Calculated properties

crystal & symmetry & system & method & remark & result \\
\hline
trigonal HfSSe & P-3m1, #164 & I_S defect, substitution level 1/8 & PBE+D3(BJ) & doubtful & total spin moment per cell 0.469 μ_B; maximum local spin moment 0.080 μ_B \\
tetragonal ZrTiO4 (zirconium titanate) & I-4m2, #119 & (100)-oriented surface, thickness t = 7.8 Å & PBEsol & - & ionisation energy 6.82 eV \\
trigonal Bi2CaMg2 & P-3m1, #164 & Bi_Mg⁰ defect, vs. pure elements, 30 atoms/cell & SevenNet-l3i5 (machine-learned potential) & - & formation energy E_f 1.52 eV \\
rhombohedral In2S3 (indium sulphide) & R-3m, #166 & isolated sheet, layer count 2 & LDA & - & electron affinity χ 6.14 eV \\
CuTi2S4 & I41/amd & Ga substituting for Cu, 1 in 4 & PET-OMat-S (machine-learned potential) & - & substitutional energy 0.09 eV \\
trigonal AsIn3Sb2 & P3m1, #156 & V_In⁰ defect (next to 4 Sb), cell size N_atoms = 24 & PBEsol & doubtful & mean density of states in a window of roughly ±0.4 eV centred on E_F 0.353 states/eV per atom \\
hexagonal GaN6Sc5 & P-62m, #189 & - & PBEsol & - & D_calc 4.098 g/cm^3; ⟨d_NN⟩ 2.070 angstrom; cell length a 6.304 angstrom; c-axis lattice parameter 4.456 angstrom; mean nearest-neighbour (NN) distance of gallium for a coordination number of 4 2.076 angstrom; mean nearest-neighbour (NN) distance of scandium for a coordination number of 4 2.145 angstrom \\
YGa2N3 & P3m1 & Zn substituting for Ga (site 2 of 2), 1 in 8 & HSE06 & - & calculated largest eigenvalue gap in the neighborhood of the Fermi level 1.765 eV; calculated gap between the highest occupied and lowest unoccupied levels 0.000 eV; total spin moment per cell 1 μ_B; maximum local spin moment 0.203 μ_B \\
KNaPdH4 & I-4m2 & - & r2SCAN & - & alloy formation enthalpy from the I4/mmm parent compounds Na2PdH4 and K2PdH4 28.38 meV per atom \\
orthorhombic AsIn3NP & Imm2, #44 & (100)-oriented surface, thickness t = 6.0 Å & SevenNet-0 (machine-learned potential) & - & specific surface energy 0.48 J/m2 \\
Mo2S3Se & P-6m2 & Re substituting for Mo (site 1 of 3), 1 in 12 & PBE+D3(BJ) & - & cell length a 3.170 angstrom; c-axis lattice parameter 24.43 angstrom; mean distance between the dopant and its 6 nearest neighbours 2.451 angstrom; relative change in mean atomic volume -0.701 % \\
trigonal AuCuSn2 & P-3m1, #164 & (11-20)-oriented surface, thickness t = 6.5 Å & PBEsol & - & electron work function 4.41 eV \\
ZnSe (zinc(II) selenide) & - & slab model of the (10-10) surface, thickness ≈ 10 Å, O substituted for the outermost Se & PBE+D3(BJ) & - & electron affinity χ 4.56 eV \\
WTiIr2O8 & Immm & - & PET-OMat-S (machine-learned potential) & without LO-TO splitting & top zone-centre optical mode 754 cm^-1 \\
HgMg4S5 & Cm & Br substituting for S (site 2 of 5), 1 in 15 & LAK & doubtful: the moment doesn't fit the electron count, so bands are partly filled on this k-mesh & total spin moment per cell 0.556 μ_B; maximum local spin moment 0.059 μ_B \\
AlB2-type MgB2 & P6/mmm & (11-20) surface, 7.7 Å film & r2SCAN & - & mean density of states in a window of roughly ±0.2 eV centred on E_F 0.311 states/eV per atom \\